Computed values

antipolar orthorhombic (Pbca) Hf0.25Zr0.75O2 with Al on 6.25% of the cation sites and compensating vacancies on 1.56% of the O sites, stress-free, one quasi-random Zr23Hf7Al2O63 cell by DFT-LDA (remark: not checked against measurements) => pseudocubic short-axis length 4.964 Å, length of the middle pseudocubic axis 5.017 Å, longest edge of the pseudocubic cell 5.172 Å
monoclinic (P21/c) Hf0.5Zr0.5O2 with Tb on 6.25% of the cation sites and compensating vacancies on 1.56% of the O sites, stress-free, one quasi-random Hf15Zr15Tb2O63 cell by HSE06 hybrid DFT (remark: not checked against measurements) => pseudocubic short-axis length 5.174 Å, length of the middle pseudocubic axis 5.198 Å, longest edge of the pseudocubic cell 5.338 Å
tetragonal phase of ZrO2 (space group P42/nmc) with N and H substituted on 1.56% and 1.56% of the anion sites, respectively, σ = 0, Zr32O62NH supercell by r²SCAN+rVV10 (remark: not checked against measurements) => pseudocubic short-axis length 5.081 Å, length of the middle pseudocubic axis 5.083 Å, longest edge of the pseudocubic cell 5.197 Å
t-phase HfO2 (P42/nmc) with 12.5% Sc (cation-site basis) and 3.12% compensating O vacancies (O-site basis), Hf28Sc4O62 SQS supercell, one configuration, matched to the polar phase's (001) plane at 0% biaxial strain, own lowest-energy orientation by r²SCAN+rVV10 (remark: not checked against measurements; the tetragonal cell is distorted, and is tetragonal only on average) => pseudocubic short-axis length 5.030 Å, length of the middle pseudocubic axis 5.058 Å, longest edge of the pseudocubic cell 5.204 Å
antipolar orthorhombic (Pbca) Hf0.5Zr0.5O2 with Sc on 12.5% of the cation sites and compensating vacancies on 3.12% of the O sites, clamped to the polar phase's (111) plane at +2% biaxial strain, in its own lowest orientation, one quasi-random Hf14Zr14Sc4O62 cell by r2SCAN meta-GGA (remark: not checked against measurements) => pseudocubic short-axis length 5.081 Å, length of the middle pseudocubic axis 5.136 Å, longest edge of the pseudocubic cell 5.259 Å
antipolar orthorhombic (Pbca) HfO2 doped with 12.5 cat.% La, charge-compensated by oxygen vacancies on 3.12% of the O sites, Hf28La4O62 SQS supercell, one configuration, matched to the polar phase's (111) plane at -2% biaxial strain, own lowest-energy orientation by DFT-LDA (remark: not checked against measurements) => pseudocubic short-axis length 4.973 Å, length of the middle pseudocubic axis 5.076 Å, longest edge of the pseudocubic cell 5.192 Å
tetragonal P42/nmc ZrO2 with Sc substituting 6.25% of the cation sites and Cl substituting 3.12% of the anion sites, zero pressure, one Zr30Sc2O62Cl2 SQS by DFT (PBEsol) (remark: not checked against measurements; the tetragonal cell is distorted, and is tetragonal only on average) => pseudocubic short-axis length 5.102 Å, length of the middle pseudocubic axis 5.119 Å, longest edge of the pseudocubic cell 5.240 Å
antipolar orthorhombic (Pbca) HfO2 doped with 6.25 cat.% Sr, charge-compensated by oxygen vacancies on 3.12% of the O sites, Hf30Sr2O62 SQS supercell, one configuration, matched to the polar phase's (001) plane at +2% biaxial strain, own lowest-energy orientation by DFT (PBEsol) (remark: not checked against measurements) => pseudocubic short-axis length 4.962 Å, length of the middle pseudocubic axis 5.123 Å, longest edge of the pseudocubic cell 5.359 Å